Simulation summary

compound  system  functional  remark  result
bare α-Al2O3(0001)  F atom (bonded to Xe, and to Al of the surface) of intact adsorbed XeF2, coverage 0.73 per nm²  PBEsol ΔSCF on r²SCAN+rVV10 geometries  not checked against measurements; at best metastable, as a reacted form is lower; less sure, as electrons probably drifted into a level that the hole pulls down  ΔE_B(F 1s) relative to Xe-bonded F in XeF2 gas -0.64 eV
clean (-111)-oriented monoclinic HfO2 surface  F atom (bonded to Mo, and to Hf of the surface; one of 3 alike) of intact adsorbed MoF6, coverage 0.76 per nm²  HSE06 ΔSCF on r²SCAN+rVV10 geometries  not checked against measurements; at best metastable, as a reacted form is lower  ΔE_B(F 1s) relative to Mo-bonded F in MoF6 gas -2.32 eV